Formula, Symmetry, Case, Method, Remark, Result
Ag3Co3Cu3In2Pd, P3m1, -, GGA-PBE, -, electronic density of states near the Fermi level (within about 0.4 eV) 0.658 states/eV per atom; degree of spin polarisation around E_F -47.90 %; largest single-site spin moment (m_max) 1.678 μ_B
Zr4Al2CN, P-3m1, "Ta substituting for Zr (next to 3 N), 1 in 16", r²SCAN, -, electronic density of states near the Fermi level (within about 0.4 eV) 0.361 states/eV per atom
NbSi8Ti2Zr, Cm, "As dopant on a Si site (site 3 of 6), 1 in 32", GGA-PBEsol, -, electronic density of states near the Fermi level (within about 0.4 eV) 0.370 states/eV per atom
PdPtSi2, Pmn21, -, SCAN, -, electronic density of states near the Fermi level (within about 0.4 eV) 0.257 states/eV per atom
Ag3Zn2, R-3m, "Hg dopant on a Zn site, 1 in 14", GGA-PBE, -, electronic density of states near the Fermi level (within about 0.4 eV) 0.285 states/eV per atom
Mo3P5TaW, P3m1, -, r²SCAN, -, electronic density of states near the Fermi level (within about 0.4 eV) 0.374 states/eV per atom
Hf4S2Se3Te3, P3m1, "neutral Te vacancy (site 2 of 3), 36-atom cell", optB88-vdW, -, electronic density of states near the Fermi level (within about 0.4 eV) 0.303 states/eV per atom
Cl8CuMg3, P2/m, -, DFT-LDA, doubtful, electronic density of states near the Fermi level (within about 0.4 eV) 0.238 states/eV per atom; degree of spin polarisation around E_F -90.58 %
HfS4W, P-6m2, "P dopant on a S site (next to 3 Hf), 6.25% P", r²SCAN+D3(BJ), doubtful, electronic density of states near the Fermi level (within about 0.4 eV) 0.175 states/eV per atom
LaNiZn, P31m, "Cu dopant on a Ni site (6-fold site), 1 in 9", GGA-PBEsol, -, electronic density of states near the Fermi level (within about 0.4 eV) 0.679 states/eV per atom
ZrNi5, F-43m, -, GGA-PBE, doubtful, electronic density of states near the Fermi level (within about 0.4 eV) 1.058 states/eV per atom
Co6NbTa, P4/mmm, "Zr dopant on a Ta site, 1 in 4", GGA-PBE, -, electronic density of states near the Fermi level (within about 0.4 eV) 1.141 states/eV per atom
B20 NiSi, P213, -, LAK, -, electronic density of states near the Fermi level (within about 0.4 eV) 0.321 states/eV per atom
HfZr2N3, P-3m1, -, r²SCAN, -, electronic density of states near the Fermi level (within about 0.4 eV) 0.293 states/eV per atom
As3Cd4Rb, C2/m, -, GGA-PBE, doubtful, electronic density of states near the Fermi level (within about 0.4 eV) 0.077 states/eV per atom
AgLi, P3m1, -, GGA-PBE, -, electronic density of states near the Fermi level (within about 0.4 eV) 0.329 states/eV per atom